Computed values

Formula & Case & Theory & Remark & Segregation energy from the film's middle (negative if favorable) [eV per Lu] \\
\hline
slab model of the orthorhombic Pca21 Hf$_{0.5}$Zr$_{0.5}$O$_2$ (001) surface (free-standing, 6 cation layers) & c-axis polar, Hf and Zr planes alternating, (1×2) cell, 2 OH⁻ adsorbed at the positive polar face and 2 H⁺ at the negative polar face, 2 Lu substituted for Hf and 1 O vacancy in each 53 Å² cell, dopants in the first cation layer of the negative polar face & r²SCAN on r²SCAN+rVV10 geometries & the same calculation in r2SCAN+rVV10 missed its lab check; includes a rearrangement of a face with the dopants in the middle & -0.168 \\
free-standing ZrO$_2$ slab (parent phase: monoclinic P21/c, orientation: (001), cation layers: 6) & 2×1 cell, bare, 2 Lu_Zr + 1 V_O per 54 Å² cell, dopants in the second cation layer & r²SCAN+rVV10 & this method missed its lab check; includes a move of the O vacancy to the surface; the doped film is only metastable with the dopants in the middle & -0.413 \\